DFT results

DFT (r2SCAN) gives Pt₂MnSe₆ [C2/m, #12] a shear elastic modulus of 16 GPa and an E-modulus of 40 GPa.